DFT results

HSE run on HfRu₃C in No. 221, P substitutional on C, 1 in 8 (remark: doubtful: it includes the strain energy of another functional's geometry) finished: energy of substitution = 1.0 eV
r²SCAN run on Cu3Au-type Pt₃Sn, Y substitutional on Sn, 1 in 8 finished: energy of substitution = -2.6 eV
HSE run on BaSrPd2P2 in P-3m1, As substituting for P, 1 in 8 finished: energy of substitution = 0.0 eV
DFT-LDA run on Mo₃ReSe₈ in No. 44, P substitutional on Se (site 4 of 4), 1 in 16 (remark: doubtful: it includes the strain energy of another functional's geometry) finished: energy of substitution = -0.2 eV
vdW-DF run on BaMgGa in No. 129, Ag substitutional on Mg, 1 in 8 (remark: doubtful: it includes the strain energy of another functional's geometry) finished: energy of substitution = 0.3 eV
MACE-MPA-0 (machine-learned potential) run on ZnN₂O₆ in No. 205, As substitutional on N, 1 in 8 finished: energy of substitution = -1.3 eV
GGA-PBEsol run on ScCuZnAl in No. 216, Y substitutional on Sc, 1 in 8 finished: energy of substitution = 0.2 eV
SevenNet-l3i5 (machine-learned potential) run on Sc₄BBi₂ in No. 139, Sn substitutional on Bi, 1 in 10 finished: energy of substitution = 0.1 eV